crystal & space group & method & calculated optical absorption onset relative to Eg [eV] & energy at which direct absorption first reaches 10 per micrometre [eV] & α_dir(589 nm) [per μm] & ideal solar conversion efficiency of a 0.5 micron thick PV cell without phonon-assisted absorption [%] \\
\hline
Bi2K2O6Pb & C2/m & r2SCAN shifted to the HSE06 gap & 0.60 & 3.24 & 0.00 & 3.0 \\